First-principles data

In2TeO6 (space group No. 150), In vacancy, site 3f at 0.71 0 0.5, in the growth that favours it most
functional: r²SCAN with HSE06 band edges
defect formation energy ΔH_D,q (q = +1, E_F = E_V): 5.36 eV
defect formation energy ΔH_D,q (q = -2, E_F = E_V): 10.13 eV
defect formation energy ΔH_D,q (q = -3, E_F = E_V): 12.55 eV

Cd4Te3Se (space group No. 25), Se-site F, in the growth that favours it most
functional: r²SCAN+rVV10 with HSE06 band edges
defect formation energy ΔH_D,q (q = +1, E_F = E_V): 0.32 eV
defect formation energy ΔH_D,q (q = 0, E_F = E_V): 1.66 eV
defect formation energy ΔH_D,q (q = -1, E_F = E_V): 2.48 eV

ScNbO4 (space group No. 30), Sc-site Tb, in the growth that favours it most
functional: r²SCAN with HSE06 band edges
remark: further charges may be stable
defect formation energy ΔH_D,q (q = 0, E_F = E_V): 0.80 eV

K2Si2O5 (space group Cc), Ba on K's site, site 4a at 0 0.01 0, in the growth that favours it most
functional: r²SCAN with HSE06 band edges
remark: further charges may be stable
defect formation energy ΔH_D,q (q = +1, E_F = E_V): -3.92 eV
defect formation energy ΔH_D,q (q = -1, E_F = E_V): 8.32 eV